With LAK, we obtain for Sn4Se5S3 (Cm) (+1% biaxial strain in the (010) plane) (remark: doubtful) a directionally averaged hole effective mass (harmonic mean) of 0.694 m₀.